Calculated properties

Al–Sc co-doped polar o-phase Hf0.5Zr0.5O2 (Pca2_1) with Al on 3.12% and Sc on 3.12% of cation sites, compensated by vacancies on 1.56% of O sites (stress-free cell, one SQS of composition Hf15Zr15AlScO63, uniform +P to -P reversal, polar ↔ spacer layers) was studied in r2SCAN+rVV10, where its average anion displacement during polarization switching, measured against the cations equals 0.512 Å and its path-averaged dynamical charge of the anion equals -1.95 e.
An In atom (bonded to 5 O; to 6 O without the defect; 2.57 Å from the defect) at an O vacancy holding one H (charge +1; as H on metal; the missing O was bonded to 2 In and 2 Ga; nearest metals Ga at 1.8 Å, Ga at 2.1 Å, In at 2.5 Å, In at 2.6 Å and In at 3.6 Å) in amorphous multicomponent oxide with In, Ga and Zn cations in a mole ratio of 3:2:1 was studied in LAK on r2SCAN geometries (remark: such values missed their lab check, which had only other elements; a learned potential made the glass), where its ¹¹⁵In C_Q equals 345 MHz.
A Hf atom (in a molecule with no bond to the surface; bonded to 3 N and 5 C) of intact adsorbed HfCp(NMe2)3 on α-cristobalite SiO2(101) with 2.4 OSiMe3 and 2.4 OH per nm² (coverage 0.61 per nm²) was studied in PBEsol ΔSCF on r2SCAN+rVV10 geometries (remark: not checked against measurements; one of several forms of this termination; less sure for a transition metal in a compound), where its Hf 4f7/2 XPS chemical shift relative to hafnium bonded to 3 N and 5 C in gaseous cyclopentadienyl tris(dimethylamino)hafnium equals -0.74 eV.
A pair of substitutional Cu and S atoms on the Ru sublattice of ruthenium [P63/mmc] (96-site cell, d_pair = 2.99 Å, site-to-site distance 2.65 Å, 2 host neighbors in common) was studied in PBEsol on rescaled r2SCAN geometries (remark: the same calculation in r2SCAN missed its lab check on indium's pairs in Cu and Ag), where its Eb (positive if bound) equals 0.387 eV.
Within r2SCAN with semicore states, the 42 Zn atoms in amorphous multicomponent oxide with In, Ga and Zn cations in a mole ratio of 1:3:6 (pristine, quenched model 8) (remark: such values missed their lab check; a learned potential made the glass) is found to have an overall mean magnitude of the ⁶⁷Zn NMR quadrupolar coupling C_Q of 24.6 MHz, an average magnitude of C_Q(⁶⁷Zn) for the 3 Zn atoms bonded to 3 O of 55.8 MHz, an average magnitude of C_Q(⁶⁷Zn) for the 36 Zn atoms bonded to 4 O of 22.2 MHz and an average magnitude of C_Q(⁶⁷Zn) for the 3 Zn atoms bonded to 5 O of 21.7 MHz.
Within DFT-r2SCAN, a periodically ordered alloy containing 1 In_Cu per 16 Cu lattice sites in copper [Fm-3m] (neutral Cu15In cell of space group Im-3m, uniaxial tension along [110], other stress components relaxed) is found to have a true tensile stress at 1% strain of 1.21 GPa, a true tensile stress at 2.5% strain of 2.63 GPa, a true tensile stress at 5% strain of 3.95 GPa, a true tensile stress at 6.2% strain of 4.11 GPa, a true tensile stress at 7.5% strain of 4.01 GPa and a true tensile stress at 10% strain of 2.85 GPa.
Within DFT-HSE06, Be on Ga's site next to a vacancy of Ga in wurtzite GaN [P63mc] (charge -1, spin 3/2, about C1 symmetry, nucleus: Ga with 4 N at 1.93 to 1.96 Å, 4.75 Å from the atom with the most spin) (remark: the isotropic part lacks core polarization) is found to have a ⁶⁹Ga principal hyperfine coupling constant (smallest in magnitude) of -31.9 MHz, an intermediate-magnitude principal value of the ⁶⁹Ga hyperfine tensor of -32.8 MHz and a principal value of A(⁶⁹Ga) with the greatest magnitude of -33.4 MHz.
The reaction N(surface) + O2(g) → 2 O(surface) + 1/2 N2(g) on initially bare ZrN(100) with 1.2 N per nm² removed and 2 O put in place of each (in-plane supercell area: 0.84 nm2) was studied in r2SCAN+rVV10 (remark: not checked against measurements), where its mean differential reaction energy over the range from zero to this coverage equals -5.88 eV.
Within LDA on r2SCAN+rVV10 geometries, a shorted capacitor of tetragonal (P4mm) PbTiO3 (001) on SrO-ended SrRuO3(001) and under Au(001) (17 cation planes thick, ending in TiO2, cubic perovskite SrRuO3 and fcc Au strained to fit the film, abrupt single-domain model, polarized away from the top interface, reached by spontaneous reversal from the opposite polarity) (remark: the same calculation in HSE06 missed its lab check; the top electrode is strained by up to 5.7%; sensitive to the k-mesh; carriers spilled into the film in r2SCAN+rVV10, so barriers and fields reflect a pinned band edge, not the interface) is found to have an n-type Schottky barrier with polarisation pointing away from the interface of 0.74 eV, an electron SBH at the interface on the head side of the polarization vector of -0.30 eV, a Φp (P pointing away from the interface) of 0.82 eV and a p-type SBH (polarization into the interface) of 1.86 eV.
Within RPBE//rev-vdW-DF2, NH2 adsorbed on the η2-phase CuAl (001) surface, Al/Cu-terminated, in the b < c < a cell setting (periodic surface cell of 1.23 square nanometres) (remark: not checked against measurements) is found to have an adlayer formation energy per adsorbate at 0.8/nm², with gaseous NH3 and H2 as reference states of -0.86 eV.
Within G0W0@ωB97X-D3(BJ)//ωB97X-D3(BJ), gaseous CuCp2 (name: bis(cyclopentadienyl)copper) (remark: not checked against measurements) is found to have a negative of the energy of occupied level 25 relative to vacuum, counted from the highest, degenerate levels grouped of 17.3 eV, a negative of the energy of occupied level 26 relative to vacuum, counted from the highest, degenerate levels grouped of 17.8 eV, a negative of the energy of occupied level 27 relative to vacuum, counted from the highest, degenerate levels grouped of 22.2 eV and a negative of the energy of occupied level 28 relative to vacuum, counted from the highest, degenerate levels grouped of 26.7 eV.
Within HSE06 on r2SCAN geometries, an O atom (of a hydroxyl; neighbours Ga at 1.91 Å (which has 5 O), Zn at 2.00 Å (4 O), Zn at 2.10 Å (5 O); H at 1.102 Å; 1.1 Å from the defect) at interstitial H (charge -1; as a hydroxyl; nearest metals Ga at 2.3 Å, Zn at 2.4 Å, In at 2.7 Å, Zn at 2.8 Å and In at 2.9 Å) in amorphous multicomponent oxide with In, Ga and Zn cations in a mole ratio of 5:1:3 (remark: such values missed their lab check; a learned potential made the glass; it may ionize in a larger cell; metals trap two of the electrons, and in HSE06 such forms are almost never as stable as charge +1; includes a lasting rearrangement of the glass) is found to have a ¹⁷O quadrupole coupling constant (C_Q) of 3.01 MHz and an EFG asymmetry parameter η of 0.18.
Within harmonic transition-state theory on RPBE//rev-vdW-DF2, loss of CH3 from adsorbed AlH(CH3)2, giving AlH(CH3)* and CH3*, on Al-terminated RuAl(100) already carrying 11.2 CO per nm² (periodic surface cell of 1.07 square nanometres) (remark: the layer rearranges into a higher form than its reference, and a lower one may exist; the barrier may be too low, as DFT didn't follow the whole path) is found to have a decadic logarithm of the reactive sticking coefficient at 300 °C in the absence of blocking by the layer of -35.7.
Within BEEF-vdW on rev-vdW-DF2 geometries, an ordered monolayer of the thiol C6HF5S (R-SH → RS* + H*, R = pentafluorophenyl, H* on a surface anion) on bare rutile SnO2(110) (packing density 1.86 molecules/nm², 2 per supercell) (remark: not checked against measurements; sensitive to the slab's thickness) is found to have a reaction energy per molecule relative to the uncoated surface and gas-phase molecules (negative = favorable) of -1.96 eV.
Within LAK on r2SCAN geometries, selenium-doped GaAlAs2 (P-4m2) containing 6.8×10²⁰ cm⁻³ of substitutional Se_As (3.12% of that sublattice) (ordered alloy phase, periodic dopants in the neutral charge state, undoped r2SCAN lattice vectors, spin-orbit effects omitted) (remark: the same calculation in HSE06 missed its lab check; the sampled k-points may miss some valleys) is found to have an absorption-edge blueshift for the pristine host with as many added electrons and a uniform compensating background of 0.248 eV, an optical effective mass m*_opt of the dopant-free host with as many extra electrons and a uniform neutralizing background of 0.354 m_0 and an unscreened plasma frequency of the undoped host with the same number of electrons in a jellium background of 1.63 eV.
a short-circuited MoN(0001)/Zn0.67Mg0.33O(0001)/MoN(0001) capacitor with a wurtzite film and Mo-terminated electrodes (8 cation planes thick, ordered alloy with zigzag chains of the rarer cation, NiAs-type MoN strained to fit the film, single domain, at the interface that the polarization points toward) was studied in r2SCAN+rVV10 (remark: not checked against measurements; an interface reacted; the film reconstructed here), where its interplanar distance from the film's interfacial cation layer to the nearest electrode plane equals 2.36 Å, its intralayer buckling of the electrode's 1st layer equals 0.09 Å, its net charge of the nearer electrode half by Bader partitioning, normalised to interface area equals 1.87 e/nm², its mean Bader charge on the outermost oxygen atoms of the film equals -1.37 e and its z(outermost O) − z(outermost cations) in the film (z pointing outward) equals 0.76 Å.
Within HSE06 on r2SCAN+rVV10 geometries, wz-AlN:Zn,Hf with 8.33% Zn and 8.33% Hf as percentages of all cation sites ((0001) film biaxially strained by +3%, one Al40Zn4Hf4N48 SQS, P reversal in 48 f.u., lowest path found, path unconstrained) (remark: not checked against measurements) is found to have a polarisation switching barrier of 68.1 meV per formula unit.
WSe2 (2H polytype, P63/mmc) containing 5.0×10²⁰ Re atoms per cm³ on 3.12% of its W lattice sites (layered bulk, q = 0 dopants in a periodic supercell, cell fixed at the host r2SCAN+rVV10 lattice, dopant site mm2, spin-orbit coupling not included) was studied in TASK on r2SCAN+rVV10 geometries (remark: not checked against measurements; another form is close in energy, and other methods may prefer it), where its computed mean height above the valence band edge of the majority-spin impurity band in the forbidden gap equals 0.93 eV, its computed in-gap impurity band minimum above the VBM (majority spin) equals 0.86 eV, its computed upper edge of the majority-spin impurity band in the gap, measured from the valence band maximum equals 0.99 eV, its occupation of the spin-up (majority) impurity band in the bandgap equals 100 %, its degree of localisation on Re of the majority-spin impurity band in the gap equals 33 % and its total projected weight on Re's neighbors of the in-gap impurity states in the majority spin channel equals 13 %.
Within B3LYP-D4/C-PCM with no outer waters, aqueous-phase [VF4(OH)(H2O)]− (geometry: octahedral, multiplicity: 2) is found to have a largest harmonic vibrational wave number ν̃ of 3830 1/cm.
A pair made of Hf-site Nb and a H interstitial defect in baddeleyite-type hafnium oxide (overall spin moment 0 μB when the defect charge is 0, 1 μB when it is -1) was studied in HISS, where its mass-weighted displacement ΔQ between charge states 0 and -1 equals 1.65 amu^½ Å and its max. atomic displacement, 0/-1 equals 0.16 Å.
Within PBEsol on r2SCAN geometries, Na on Hf's site in Hf [P63/mmc] (remark: not checked against measurements) is found to have a solution energy of Na relative to bulk Na of 1.88 eV.
Within r2SCAN ΔSCF on r2SCAN+rVV10 geometries, a C atom (in C5H2F6O2; bonded to 2 C and O) of reacted hexafluoroacetylacetone (enol) (turned into C5H3F6O3 (with OH from the slab, on Ge)) on Ge(100)-(2×1), with one OH and one H on each dimer, and every OH on the same side of the row (coverage 0.78 per nm²) (remark: its lab check passed, but had no case like this; other products may be lower; less sure, as electrons probably drifted into a level that the hole pulls down) is found to have a C 1s binding energy (referenced to the vacuum level of the adsorbate-free surface, calibrated to one measured line) of 291.76 eV.
Within PBEsol on HSE06 geometries, In on Zn's site next to N on O's site in wurtzite ZnO [P63mc] (charge +1, spin 1/2, about C1 symmetry, nucleus: Zn with 3 O at 1.95 to 1.99 Å and 1 N at 1.99 Å, 1.99 Å from the atom with the most spin) is found to have a ⁶⁷Zn electric quadrupole coupling e²qQ/h of -8.22 MHz and a Voronoi atomic spin population ρ of 0.034 electrons.
Mo(111) with one Mo atom 0.7 Å below the surface replaced by Mn was studied in rev-vdW-DF2, where its vertical position of Mn above the clean surface's outermost atoms equals -0.92 Å, its Δr(Mn) relative to the lattice site equals 0.19 Å, its minimum Mn–Mo interatomic distance equals 2.46 Å, its Bader charge of the manganese atom equals -0.24 e, its Δm_tot of the slab equals 0.1 Bohr magnetons and its maximum host-atom displacement Δr_max equals 0.14 Å.
A pair made of O-site N and a H interstitial defect in monoclinic gallium oxide (O site surrounded by 3 Ga atoms averaging 1.91 Å away, m_tot(q = +3) = 1 μB, m_tot(q = +2) = 0 μB, q = +2 not in its ground-state configuration) was studied in DD-r2SCAN (remark: the pair isn't bound at some charges; such values missed their lab check), where its relaxation energy in charge state +3, from the equilibrium geometry of charge state +2 equals 1.94 eV, its S (q = +3, from the q = +2 geometry) equals 58, its effective phonon energy ħΩ in charge state +3, along the +3/+2 configuration coordinate equals 30 meV, its relaxation energy in charge state +2, from the equilibrium geometry of charge state +3 equals 1.56 eV, its S (q = +2, from the q = +3 geometry) equals 52 and its effective phonon energy ħΩ in charge state +2, along the +3/+2 configuration coordinate equals 26 meV.
A Ga atom (bonded to 4 O; to 5 O without the defect; 2.42 Å from the defect) at an O vacancy holding two H (charge 0; as two H on metals; the missing O was bonded to 3 Ga and 1 Zn; nearest metals Ga at 1.7 Å, Ga at 2.0 Å, Ga at 2.4 Å, Zn at 2.7 Å and Ga at 3.5 Å) in amorphous multicomponent oxide with In, Ga and Zn cations in a mole ratio of 1:4:1 was studied in DFT-r2SCAN (remark: not checked against measurements; a learned potential made the glass; with the core hole its sign may differ), where its initial-state contribution to the Ga 1s binding energy shift from the average over Ga atoms in the defect-free film equals 0.30 eV and its initial-state gallium 1s core-electron binding energy minus that of the same atom without the defect equals 0.34 eV.
Within r2SCAN+rVV10//rev-vdW-DF2, solid Mn(C5H4I)(CO)3 (C5H4I has SMILES Ic1cc[cH-]c1) (crystal of discrete molecules, P212121, 4 f.u. per primitive cell) (remark: the same calculation in rev-vdW-DF2 missed its lab check on differences between like compounds; melting and decomposition are ignored; a very soft mode may overstate the entropy and pressure) is found to have a vapour pressure at 0 °C expressed as log₁₀(p/Pa) of -1.9, a vapour pressure at 25 °C expressed as log₁₀(p/Pa) of -0.4, a vapour pressure at 50 °C expressed as log₁₀(p/Pa) of 0.9, a vapour pressure at 100 °C expressed as log₁₀(p/Pa) of 2.9 and a sublimation temperature at 1 Torr vapor pressure of 353 K.
V_N near the Si2N2O/Si(001) interface (0.2 Å into Si from interface 1, 3-fold Si-coordinated site) was studied in DFT-HSE06 (remark: one site in one model; this method missed its lab check), where its thermodynamic transition level ε(0/-1) relative to the Si valence band maximum equals 0.76 eV, its energy from the 0/-1 defect level up to the conduction band minimum of silicon equals 0.37 eV, its thermodynamic charge-state transition energy (0/-1) measured from the valence band top of amorphous Si2N2O equals 2.26 eV and its E_CBM(a-Si2N2O) − ε(0/-1) equals 2.75 eV.
The band of the Al-O stretch of OH bonded to Al (one mode per cell) at the reacting site after the step O-H* + HfCl4 → O-HfCl3* + HCl on a-Al2O3 with 7.2 surface OH sites per nm² (slab model with a cell area of 1.1 nm²) was studied in DFT-PBEsol (remark: such values missed their lab check in r2SCAN+rVV10; one small patch, and a learned potential made the glass; other bonds also changed, which the equation doesn't show; the product may have lower forms), where its harmonic frequency ω equals 870 1/cm.
An O atom (neighbours Ga at 1.89 Å (which has 4 O), Ga at 1.90 Å (4 O), Ga at 2.02 Å (5 O), Ga at 2.05 Å (5 O); 3.69 Å from the defect) at an O vacancy (charge +2; the missing O was bonded to 3 Ga; nearest metals Ga at 1.8 Å, Ga at 1.9 Å, Ga at 2.6 Å, Ga at 3.2 Å and Ga at 3.3 Å) in amorphous Ga-Zn mixed oxide with a molar Ga-to-Zn ratio of 5:1 was studied in r2SCAN ΔSCF (remark: not checked against measurements; a learned potential made the glass; includes a lasting rearrangement of the glass; without the cell's charged background, about 0.2 eV higher per unit of positive charge), where its ΔBE(O 1s) relative to the O mean in the defect-free film equals 0.96 eV.
Within DD-r2SCAN, a pair made of Si-site Hf and Si-site Hf in beta-silicon nitride (lowest-energy configuration for each charge state) (remark: not checked against measurements) is found to have a P_min (q = 0), lowest principal value of the elastic dipole tensor Pij (P > 0 for expansion) of 28.9 eV, a median of the three elastic dipole tensor eigenvalues for the defect with charge 0 (positive when the crystal tends to expand) of 37.8 eV and a P1 in the 0 charge state (elastic dipole principal values ordered P1 ≥ P2 ≥ P3, positive for dilatation of the crystal) of 52.3 eV.
Within r2SCAN ΔSCF, Zr on In's site next to interstitial F in bixbyite In2O3 [Ia-3] (charge 0, on the In site with 6 O at 2.13 to 2.23 Å, atom: O with 1 Zr at 2.07 Å, 3 In at 2.08 to 2.61 Å and 1 F at 2.39 Å, 2.1 Å from the defect) (remark: such values missed their lab check) is found to have an O 1s binding energy shift with respect to the pristine bulk of -0.40 eV, an initial-state contribution to the O 1s core-level shift relative to the perfect crystal of -0.54 eV and a ΔEB(O 1s) due to final-state effects (vs. the pristine host) of 0.14 eV.